gas-phase reaction PH2(tBu) + HF → PH2F + isobutane
functional: transition-state theory on ωB97M-V//PBE0-D3(BJ)
remark: not checked against measurements; the barrier from the reactants' complex may be much higher
log10 of the rate per molecule in s⁻¹ at a co-reactant partial pressure of 100 Pa and 200 °C: -25.7
log10 of the rate per molecule in s⁻¹ at a co-reactant partial pressure of 100 Pa and 300 °C: -20.7
log10 of the rate per molecule in s⁻¹ at a co-reactant partial pressure of 100 Pa and 400 °C: -17.2

bare RuAl(110), surface Ru atom (bonded to H, 6 Al and 4 Ru; level with the adsorbate-free surface's top heavy atom; one of 2 alike) beside reacted PH3 (split into HP (on Ru) and 2 × H (on Ru)), coverage 1.00 per nm²
functional: PBEsol ΔSCF on r2SCAN+rVV10 geometries
remark: its lab check passed, but had no case like this; other products may be lower
Ru 3d5/2 binding energy shift relative to the substrate peak: -0.06 eV

otherwise H-passivated Ge(001)-2×1 surface, reaction Cl* + H* → HCl(g) (recombinative desorption) at the two atoms of one dimer (Ge-Cl and Ge-H), 2.56 nm² supercell
functional: r2SCAN+rVV10
ΔE_ZPE of the reaction, with the products at infinite separation: -0.06 eV

F-43m 3C-SiC with As impurities filling 3.12% of the C sites (N_As = 1.5×10²¹ cm⁻³), periodically repeated neutral dopants, lattice constants fixed at the undoped r2SCAN values, no SOC
functional: r2SCAN
remark: the same calculation in HSE06 missed its lab check
electron optical effective mass: 0.369 m₀
unscreened plasma energy ħω_p: 2.38 eV